{"formula": "Σ17 (410)[001] symmetric tilt grain boundary in bcc Mo", "xc": "r²SCAN", "minimum Mo–Mo separation [Å]": 2.54}